First-principles data

r2SCAN+rVV10 predicts that Mn2VS6 in C2/m has a fractional change in magnetic moment per fractional change in volume of 0.31 and a bulk modulus of 30.8 GPa.
DFT (r2SCAN) predicts that FeRu5 in Amm2 has a fractional change in magnetic moment per fractional change in volume of 1.59 and a bulk modulus of 292 GPa.
DFT (r2SCAN) gives BaLa4Mg5 in P4/mmm a fractional change in magnetic moment per fractional change in volume of 9.14 and a bulk modulus of 28.7 GPa.
r2SCAN+rVV10 predicts that 4Hb-TaS2 in P63/mmc has a fractional change in magnetic moment per fractional change in volume of 2.05 and a bulk modulus of 38.0 GPa.
DFT (r2SCAN) predicts that Ba3Ga8 in Immm has a fractional change in magnetic moment per fractional change in volume of -1.77 and a bulk modulus of 43.7 GPa.
DFT (r2SCAN) gives Sc4FePt in C2/c a fractional change in magnetic moment per fractional change in volume of 1.11 and a bulk modulus of 67.6 GPa.
DFT (r2SCAN) gives Cr8ZnAl3 in P4/mmm a fractional change in magnetic moment per fractional change in volume of 1.55 and a bulk modulus of 110 GPa.
DFT (r2SCAN) gives Co3ZnIn2 in P4/mmm a fractional change in magnetic moment per fractional change in volume of 1.97 and a bulk modulus of 113 GPa.